Calculated properties

Compound, Case, Theory, Remark, Result
EtCOOH adsorbed on bare β-Mo2N(001), "coverage 0.69 per nm², intact", r²SCAN+rVV10, "the surface is metastable, as it has a lower form", net atoms-in-molecules (Bader) charge on the adsorbate -1.01 e; ΔΦ_ads -0.07 eV
"hydroxylated α-cristobalite SiO2(101) (single silanols, 4.9 OH/nm²)", "C atom (in C12H34N4Zr; bonded to 3 H and N; C-N 1.46 Å; one of 3 alike) of reacted Zr(NEtMe)4 (turned into C12H34N4Zr (with H2 from the slab, on O)), adsorbate coverage of 0.61 per nm²", HSE06 ΔSCF on r²SCAN+rVV10 geometries, not checked against measurements; other products may be lower, C 1s BE shift (ref. C bonded to 3 H and N in TEMAZ gas) 0.36 eV
reaction MoHCp(CO)3* → MoH(cyclo[CCHCHCHCH])(CO)3* + H* on Mo(110), -, rev-vdW-DF2, this method puts whole depositions too far uphill, "energy change of the surface reaction, each species adsorbed on its own -0.04 eV"
"Ce-doped Pca21 HfO2, 12.5% of cation sites, with (100)-layered dopants occupying adjacent cation planes in sequence", "Hf28Ce4O64 supercell, cell shape and volume relaxed to zero stress", r2SCAN, not checked against measurements, mean high-frequency relative permittivity 5.01
BF3 adsorbed on β-Si3N4(0001) with 6.0 OH and 6.0 NH per nm², "coverage 0.67 per nm², intact", r²SCAN+rVV10, "not checked against measurements; the surface is metastable, as it has a lower form; a bond of the surface opens", adsorption energy E_ads (negative = exothermic) -0.91 eV
N on O's site in amorphous In-Ga oxide (In:Ga = 1:5), "at an O site originally bonded to Ga at 1.91 Å, Ga at 2.06 Å, Ga at 2.07 Å, In at 2.33 Å", r2SCAN, "a learned potential made the glass; not checked against measurements, and a related check on crystals missed; one site in one model", "energy of the oxygen vacancy filling reaction with half a molecule of N2 (defect charge 0 unfilled and -1 filled, Fermi level at the conduction band minimum, negative if favoured) -0.67 eV; energy of the oxygen vacancy filling reaction with half a molecule of N2 (defect charge +2 unfilled and -1 filled, Fermi level at the conduction band minimum, negative if favoured) -0.53 eV"
"Si(100)-(2×1) with two H atoms per dimer, one at each end", "surface Si atom (bonded to 3 Si, and to Ir of the adsorbate; 0.2 Å above the adsorbate-free surface's top heavy atom) beside the adsorbed product of the step Si-H* + Ir(acac)3 → Si-Ir(acac)2* + Hacac, adsorbate coverage of 0.85 per nm²", HSE06 ΔSCF on r²SCAN+rVV10 geometries, "its lab check passed, but had no case like this; the product may have lower forms", Si 2p3/2 XPS binding energy referred to the vacuum level of the surface before adsorption and calibrated to a single measured peak 104.39 eV; silicon 2p3/2 core-electron binding energy shift (ΔCEBE) from the same level in the substrate 0.47 eV
θ-aluminium oxide, "H_i center, charge 0, spin 1/2, about Cs symmetry, nucleus: O with 3 Al at 1.77 to 1.87 Å, 2.21 Å from the atom with the most spin, mean of 2 alike", r²SCAN on HSE06 geometries, this charge is never the stable one; in a test radical the isotropic part was over 25% off the all-electron value, isotropic ¹⁷O hyperfine constant A_iso -40.8 MHz; A_dip(¹⁷O) (A∥ = A_iso + 2A_dip) -7.60 MHz
gas-phase dissociation FeCp(SiH3)(CO)2⁺ → FeCp(CO)2⁺ + SiH3, -, ωB97M-V//ωB97X-D3(BJ), not checked against measurements; the double hybrid and the other functionals disagree, E_diss at 0 K 1.91 eV
polar o-ZrO2 with 3.12% of the cations replaced by Mg and 1.56% of the O sites left vacant as compensation, "film orientation (111), biaxial strain -3%, alloy model: one Zr31MgO63 SQS, domain state: single, tensor axes: 1 = long axis, 3 = P direction from the fluorite reference", r2SCAN, not checked against measurements, piezoelectric coefficient e33 -2.31 C m⁻²; piezoelectric coefficient e31 -1.16 C m⁻²; piezoelectric coefficient e32 -2.22 C m⁻²; piezoelectric coefficient e15 -0.18 C m⁻²; piezoelectric coefficient e24 0.80 C m⁻²
formation of [Cd(C2H4NO2)(H2O)4]⁺ from [Cd(H2O)7]²⁺ and C2H4NO2⁻ with release of 3 H2O in aqueous solution, "ligand, in any protonation state: glycinate", DLPNO-CCSD(T)/CBS//B3LYP-D4 plus ωB97M-V/SMD solvation with no outer waters, the same calculation in ωB97M-V/SMD missed its lab check; the method's mean absolute error on like measurements is 9.5 log units, log stability constant (log₁₀ K) at 25 °C 14.6
molybdenum at the coincidence-lattice interface of ruthenium (0001) with the nitrogen-terminated (111) face of TiN, "one impurity atom per 1.01 nm², near-coincidence match of 16:13 surface cells, in-plane rotation 13.9°, misfit accommodated by straining TiN 0.3% and 0.3%", RPBE, "the same calculation in r2SCAN missed its lab check; an idealized interface, with no sites tried inside the TiN", "ΔW_sep per solute atom (Rice-Wang), solute on the TiN fracture surface, negative for embrittlement 0.47 eV"
amorphous InGaZnO_x (In/Ga/Zn molar ratio 1/3/6), "Ga atom (bonded to 4 O; 2.50 Å from the defect) at an O vacancy (charge +2; the missing O was bonded to 1 Ga and 3 Zn; nearest metals Zn at 2.2 Å, Ga at 2.5 Å, Zn at 2.6 Å, Zn at 2.7 Å and Zn at 3.4 Å)", LAK on r²SCAN geometries, such values missed their lab check; a learned potential made the glass, ⁷¹Ga quadrupole coupling C_Q (eQV_zz/h) 16.8 MHz
"the aqueous conversion of [CoI(H2O)5]⁺ (octahedral, quartet) to [CoI(H2O)4]⁺ (trigonal bipyramidal, quartet)", balanced by liquid water, PBE0-D3(BJ)/SMD//B3LYP-D4 with no outer waters, not checked against measurements, change in standard Gibbs free energy at 25 °C 9.4 kJ/mol
Sr4Ti3O10 (Ruddlesden-Popper), "(001) film at +1% biaxial strain, space group Fmm2, the ideal Ruddlesden-Popper cell's axes a ≤ b", r²SCAN+rVV10, "not checked against measurements; functionals disagree on whether it's polar; the cell is polar, so this may be a frozen ferroelectric's response", formal-charge ionic polarization 7.4 μC cm⁻²
amorphous InGaZnO4 of low density (5.53 g/cm³), "In atom (bonded to 5 O; to 6 O without the defect; 2.22 Å from the defect) at an O vacancy (charge +2; the missing O was bonded to 2 In and 1 Zn; nearest metals In at 2.2 Å, In at 2.4 Å, Zn at 2.6 Å, Zn at 3.7 Å and Zn at 3.7 Å)", r2SCAN, "such values missed their lab check, which had only other elements; a learned potential made the glass", ¹¹⁵In C_Q -269 MHz; η_Q 0.59
the reaction IrH(PF3)4* + H* → Ir(PF3)4* + H2* on Ir(111), -, optB88-vdW//rev-vdW-DF2, this method puts whole depositions too far uphill, "energy change of the surface reaction, each species adsorbed on its own 0.06 eV"
the reaction SiH3SiH* → SiH3* + SiH* on Si-terminated MnP-type RhSi(011) (axes b < a < c), -, rev-vdW-DF2, -, "Si–Si distance at the transition state (breaking bond) 3.67 angstrom; imaginary frequency of the transition state (magnitude, rigid slab) 86 cm^-1; net QTAIM charge on the adsorbate in the transition state 0.69 e; ZPVE correction to the forward barrier height -0.03 eV"
trilayer MoSe2–WSe2–WSe2 stacked AbA–BaB–AcA from the bottom up, "site order bottom to top, uppercase = anion, coherently strained layers", r²SCAN+rVV10, not checked against measurements, VB edge position at Γ relative to E_vac on the upper side -5.178 eV; fraction of the VBM probability density in layer 1 from the bottom 12 %; fraction of the VBM probability density in layer 2 from the bottom 59 %; fraction of the VBM probability density in layer 3 from the bottom 29 %; CBM energy at the K point referenced to the top-surface vacuum level -4.014 eV; CBM weight on layer 1 from the bottom 100 %
"Br-covered Al(110) at a coverage of 2.2 Br atoms/nm², starting from the clean surface", "removal of one surface atom as AlBr(g), 0.90 nm² supercell", RPBE//r²SCAN+rVV10, not checked against measurements; an upper bound, "lowest-energy removal cost among the sites examined, any ligands taken off the surface 1.71 eV"
RuO(OH)* → RuO* + OH* on Al-terminated RuAl(100), -, RPBE//rev-vdW-DF2, -, barrier height from the adsorbed reactant to the transition state 0.66 eV
single Mo adatom on Ni-substituted Ta(110) (Ni in 1/4 of the top layer), -, RPBE, not checked against measurements; the added element's arrangement is assumed, "ΔE_hop, easy direction 1.430 eV; activation energy for adatom exchange with a surface atom 0.334 eV"
ClF3/fluorinated w-ZnO(10-10) (11.9 F nm⁻²), "not dissociated, surface concentration 0.75E14 cm-2", r²SCAN+rVV10, "the surface is metastable, as it has a lower form; at best metastable, as a reacted form is lower in r2SCAN+rVV10", deformation energy of the substrate 0.63 eV; E_def(adsorbate) 0.44 eV; interaction energy between the distorted adsorbate and distorted surface -1.91 eV; dispersion component of the adsorption energy from the nonlocal correlation functional -0.26 eV; change in zero-point energy upon adsorption 0.02 eV; highest-frequency harmonic mode of the adsorbate 718 cm^-1
[Ni(OH)2(H2O)4] in aqueous solution, "octahedrally coordinated, triplet spin state", B3LYP-D4/C-PCM with no outer waters, -, max. harmonic vib. freq. 3831 cm^-1